We ran DFT (PBEsol) on a slab cut parallel to the (101̄0) plane of ZrNi₂Si (about 10 Å thick (on the ordered crystal's own axes), with Pt for the outermost Ni) and found that its mean distance to the closest neighbouring atom is 2.431 Å, its thickness between the outermost atoms is 9.163 Å and its nearest-neighbor distance between a substituted site and the rest of the film is 2.417 Å.

We ran r2SCAN meta-GGA on the (001) surface of Rb2CuCl2Br2 (space group Cmce) (10.7 Å film) and found that its mean distance to the closest neighbouring atom is 2.623 Å, its slab thickness between the outermost nuclei is 10.23 Å and its minimum distance between any two atoms is 2.229 Å.

We ran DFT (PBEsol) on an orthorhombic PtAl₃(100) slab (space group Pnma) (3.4 Å film) and found that its mean distance to the closest neighbouring atom is 2.481 Å, its slab thickness between the outermost nuclei is 2.948 Å and its minimum distance between any two atoms is 2.462 Å.

When an orthorhombic Cd₃Zn₂Se₂Te₃(100) slab (space group Imm2) (8.7 Å film) is calculated with HSE06 hybrid DFT, the mean distance to the closest neighbouring atom is 2.609 Å, the slab thickness between the outermost nuclei is 7.635 Å and the minimum distance between any two atoms is 2.418 Å.

When the (111) surface of L12 AgCu3 (space group Pm-3m) (4.3 Å film) is calculated with r2SCAN meta-GGA, the mean distance to the closest neighbouring atom is 2.530 Å, the slab thickness between the outermost nuclei is 2.585 Å and the minimum distance between any two atoms is 2.488 Å.

We ran r2SCAN meta-GGA on a monoclinic Ba₂Ir₂BGe₂(010) slab (space group C2/m) (6.4 Å film) and found that its mean distance to the closest neighbouring atom is 2.402 Å, its slab thickness between the outermost nuclei is 4.586 Å and its minimum distance between any two atoms is 1.920 Å.

We ran r2SCAN meta-GGA on the (110) surface of NbCo4Al5 (space group P4/mmm) (8.0 Å film) and found that its mean distance to the closest neighbouring atom is 2.439 Å, its slab thickness between the outermost nuclei is 6.187 Å and its minimum distance between any two atoms is 2.369 Å.

When a trigonal Rb₂YScS₄(112̄0) slab (space group P3̄m1) (3.9 Å film) is calculated with HSE06 hybrid DFT, the mean distance to the closest neighbouring atom is 2.716 Å, the slab thickness between the outermost nuclei is 2.652 Å and the minimum distance between any two atoms is 2.456 Å.

When a tetragonal SrZnF₄(001) slab (space group I4₁/a) (5.8 Å film) is calculated with HSE06 hybrid DFT, the mean distance to the closest neighbouring atom is 2.004 Å, the slab thickness between the outermost nuclei is 4.785 Å and the minimum distance between any two atoms is 1.900 Å.

When a monoclinic Cr₂Hf₂C₃(001) slab (space group C2/m) (14.5 Å film) is calculated with DFT (PBEsol), the mean distance to the closest neighbouring atom is 2.008 Å, the slab thickness between the outermost nuclei is 12.78 Å and the minimum distance between any two atoms is 1.849 Å.

When a trigonal Ba₂SnTe₃(112̄0) slab (space group P3̄m1) (11.9 Å film) is calculated with HSE06 hybrid DFT, the mean distance to the closest neighbouring atom is 3.238 Å, the slab thickness between the outermost nuclei is 9.963 Å and the minimum distance between any two atoms is 2.963 Å.

When a hexagonal Nb₂PtAl₃(101̄0) slab (space group P6₃/mmc) (9.0 Å film) is calculated with r2SCAN meta-GGA, the mean distance to the closest neighbouring atom is 2.611 Å, the slab thickness between the outermost nuclei is 7.748 Å and the minimum distance between any two atoms is 2.427 Å.

We ran DFT (PBEsol) on a slab cut parallel to the (112̄0) plane of TlCdInBr₆ (about 10 Å thick, with I for the outermost Br) and found that its mean distance to the closest neighbouring atom is 2.730 Å, its thickness between the outermost atoms is 10.99 Å and its nearest-neighbor distance between a substituted site and the rest of the film is 2.739 Å.

When an orthorhombic MgNi₅P₂(010) slab (space group Immm) (12.7 Å film) is calculated with r2SCAN meta-GGA, the mean distance to the closest neighbouring atom is 2.228 Å, the slab thickness between the outermost nuclei is 11.65 Å and the minimum distance between any two atoms is 2.103 Å.

When a monoclinic Ca₂CrNbO₆(010) slab (space group P2₁/c) (11.0 Å film) is calculated with HSE06 hybrid DFT (remark: not the ground state), the mean distance to the closest neighbouring atom is 1.989 Å, the slab thickness between the outermost nuclei is 10.16 Å and the minimum distance between any two atoms is 1.797 Å.

We ran DFT (PBEsol) on a slab cut parallel to the (100) plane of Pt₂AgZn₂ (about 7 Å thick (on the ordered crystal's own axes), with Ni for the outermost Pt) and found that its mean distance to the closest neighbouring atom is 2.469 Å, its thickness between the outermost atoms is 6.286 Å and its nearest-neighbor distance between a substituted site and the rest of the film is 2.395 Å.

When a tetragonal SrMoF₆(110) slab (space group I4/m) (13.0 Å film) is calculated with DFT (PBEsol), the mean distance to the closest neighbouring atom is 1.995 Å, the slab thickness between the outermost nuclei is 12.55 Å and the minimum distance between any two atoms is 1.858 Å.

We ran r2SCAN meta-GGA on a monoclinic Ti₂W₂C₃(010) slab (space group C2/m) (7.6 Å film) and found that its mean distance to the closest neighbouring atom is 2.036 Å, its slab thickness between the outermost nuclei is 6.275 Å and its minimum distance between any two atoms is 1.977 Å.

When the (11-20) surface of Ba2Pd6AlSb (space group R-3m) (10.3 Å film) is calculated with r2SCAN meta-GGA, the mean distance to the closest neighbouring atom is 2.644 Å and the minimum distance between any two atoms is 2.445 Å.

When a tetragonal ZrCoSi(100) slab (space group P4/nmm) (5.6 Å film) is calculated with r2SCAN meta-GGA, the mean distance to the closest neighbouring atom is 2.386 Å, the slab thickness between the outermost nuclei is 3.889 Å and the minimum distance between any two atoms is 2.236 Å.

We ran r2SCAN+D3(BJ) on a two-dimensional structure of monoclinic HfTaSSe₃ (space group Pm) (2 layers) and found that its mean distance to the closest neighbouring atom is 2.547 Å, its thickness between the outermost atoms is 9.420 Å and its average layer-to-layer distance is 6.187 Å.

We ran r2SCAN meta-GGA on an orthorhombic Ni₂AuGa(001) slab (space group Pmma) (12.3 Å film) and found that its mean distance to the closest neighbouring atom is 2.479 Å, its slab thickness between the outermost nuclei is 12.28 Å and its minimum distance between any two atoms is 2.404 Å.

When a rhombohedral YAgAl₄Ge₂(101̄0) slab (space group R3̄m) (3.6 Å film) is calculated with r2SCAN meta-GGA, the mean distance to the closest neighbouring atom is 2.568 Å, the slab thickness between the outermost nuclei is 4.610 Å and the minimum distance between any two atoms is 2.437 Å.

When a monoclinic ScPd₆Ga₂(010) slab (space group C2/m) (6.7 Å film) is calculated with r2SCAN meta-GGA, the mean distance to the closest neighbouring atom is 2.534 Å, the slab thickness between the outermost nuclei is 4.747 Å and the minimum distance between any two atoms is 2.445 Å.

When a slab cut parallel to the (112̄0) plane of CsReCl₆ (about 14 Å thick (on the ordered crystal's own axes), with Br for the outermost Cl) is calculated with DFT (PBEsol), the mean distance to the closest neighbouring atom is 2.471 Å, the thickness between the outermost atoms is 13.41 Å and the nearest-neighbor distance between a substituted site and the rest of the film is 2.448 Å.

We ran HSE06 hybrid DFT on a hexagonal ScInS₂(112̄0) slab (space group P6₃/mmc) (5.5 Å film) and found that its mean distance to the closest neighbouring atom is 2.577 Å, its slab thickness between the outermost nuclei is 5.133 Å and its minimum distance between any two atoms is 2.437 Å.

When a monoclinic SrLaO₄(010) slab (space group Cm) (10.1 Å film) is calculated with r2SCAN meta-GGA, the mean distance to the closest neighbouring atom is 1.984 Å, the slab thickness between the outermost nuclei is 8.269 Å and the minimum distance between any two atoms is 1.344 Å.

We ran DFT (PBEsol) on a tetragonal Mn₃Ni(100) slab (space group I4/mmm) (3.5 Å film) and found that its mean distance to the closest neighbouring atom is 2.369 Å, its slab thickness between the outermost nuclei is 2.825 Å and its minimum distance between any two atoms is 2.359 Å.

When a chalcopyrite CuGaTe₂(110) slab (8.5 Å film) is calculated with DFT (PBEsol), the mean distance to the closest neighbouring atom is 2.531 Å, the slab thickness between the outermost nuclei is 6.992 Å and the minimum distance between any two atoms is 2.474 Å.

When a tetragonal V₇Cr(100) slab (space group I4/mmm) (8.3 Å film) is calculated with r2SCAN meta-GGA, the mean distance to the closest neighbouring atom is 2.431 Å, the slab thickness between the outermost nuclei is 6.189 Å and the minimum distance between any two atoms is 2.376 Å.

We ran HSE06 hybrid DFT on the (11-20) surface of RbLi2AcBi2 (space group P-3m1) (9.8 Å film) and found that its mean distance to the closest neighbouring atom is 3.035 Å, its slab thickness between the outermost nuclei is 8.292 Å and its minimum distance between any two atoms is 2.719 Å.

When a monoclinic Ca₃Pt₄Ga₂(110) slab (space group C2/m) (7.8 Å film) is calculated with r2SCAN meta-GGA, the mean distance to the closest neighbouring atom is 2.640 Å, the slab thickness between the outermost nuclei is 6.803 Å and the minimum distance between any two atoms is 2.468 Å.